{"formula": "Zr6PtGa", "sg": "P4/mmm", "xc": "r2SCAN", "shear modulus [GPa]": 24, "Young's modulus [GPa]": 68}
{"formula": "BaSrSiS4", "sg": "P21/m", "xc": "r2SCAN", "shear modulus [GPa]": 17, "Young's modulus [GPa]": 44}
{"formula": "monoclinic Gd2Mo3O12", "xc": "r2SCAN+U+rVV10", "shear modulus [GPa]": 33, "Young's modulus [GPa]": 87}
{"formula": "MgZnSn", "sg": "F-43m", "xc": "r2SCAN", "shear modulus [GPa]": 30, "Young's modulus [GPa]": 78}
{"formula": "CdBeTe2", "sg": "Pna21", "xc": "r2SCAN+rVV10", "shear modulus [GPa]": 24, "Young's modulus [GPa]": 62}
{"formula": "AgGaGe2Se6", "sg": "Cc", "xc": "r2SCAN+rVV10", "shear modulus [GPa]": 14, "Young's modulus [GPa]": 37}
{"formula": "RaMn2As2", "sg": "I4/mmm", "xc": "r2SCAN", "shear modulus [GPa]": 31, "Young's modulus [GPa]": 77}
{"formula": "Hf2CSe", "sg": "P63/mmc", "xc": "r2SCAN", "shear modulus [GPa]": 119, "Young's modulus [GPa]": 289}
{"formula": "Ti6C3O2", "sg": "C2/m", "xc": "r2SCAN", "shear modulus [GPa]": 137, "Young's modulus [GPa]": 337}
{"formula": "NaGe2N3", "sg": "Cmc21", "xc": "r2SCAN+rVV10", "shear modulus [GPa]": 85, "Young's modulus [GPa]": 215}
{"formula": "Co7Ga3", "sg": "C2/m", "xc": "r2SCAN", "shear modulus [GPa]": 89, "Young's modulus [GPa]": 230}
{"formula": "VRh3", "sg": "Pm-3m", "xc": "r2SCAN", "shear modulus [GPa]": 170, "Young's modulus [GPa]": 425}
{"formula": "GdGaGe", "sg": "P3m1", "xc": "r2SCAN", "shear modulus [GPa]": 50, "Young's modulus [GPa]": 123}
{"formula": "Ni2SnO4", "sg": "Fd-3m", "xc": "r2SCAN+U", "shear modulus [GPa]": 60, "Young's modulus [GPa]": 162}
{"formula": "Sr6Nb7O21", "sg": "R-3", "xc": "r2SCAN", "shear modulus [GPa]": 100, "Young's modulus [GPa]": 256}
{"formula": "ScInS3", "sg": "Cmc21", "xc": "r2SCAN", "shear modulus [GPa]": 16, "Young's modulus [GPa]": 40}